Simulation summary

- Hf4Pd2Ag3Au3 [I4mm]: GGA-PBEsol E_form -0.52 eV per atom
- InSe, (001) film, about 9 Å thick, with Pb for the outermost In: HSE calculated E_g 0.00 eV